Formula	Case	Functional	Remark	Result
methylated amorphous SiO2 (a model of SiOCH), with 2.8 Si-CH3 and 1.4 OH per nm²	reaction O-[C3H9Si]* + Ta(NMe2)5 → O-Ta(NMe2)4* + [C3H9Si]NMe2 (Ta(NMe2)5 = pentakis(dimethylamido)tantalum) at a full inhibitor layer of (dimethylamino)trimethylsilane (bound by SiMe3(NMe2) + H* → SiC3H9* + C2H7N; 0.7 per nm²), 1.45 nm² cell, gas at 10 Pa	transition-state theory on optB88-vdW//r²SCAN+rVV10	not checked against measurements; a higher saddle may lie on the way; from a constrained structure, not a true saddle; one patch of a glass that a learned potential made; the slab may have a lower form; with estimated vibrations	log10 of the forward rate constant from the adsorbed state (s⁻¹) at 250 °C -11.8
gas-phase dissociative ionization e⁻ + thiophene → C4H3S (SMILES [c]1ccsc1) + H⁺ + 2 e⁻	-	CCSD(T)//ωB97X-D3(BJ)	not checked against measurements	minimum energy thermochemically required for the reaction at 0 K 18.53 eV